| Formula | Symmetry | System | Functional | Shortest Cl-Ru distance [Å] | Displacement of Cl off the lattice site [Å] |
|---|---|---|---|---|---|
| ruthenium (Ru) | P6₃/mmc | Al-Cl complex (substitutional Al and off-center substitutional Cl on two Ru sites), separated by 3.15 Å, their lattice sites by 2.65 Å, no host atom adjacent to both, 4 Ru around Cl, 96-site supercell | r²SCAN | 2.35 | 0.52 |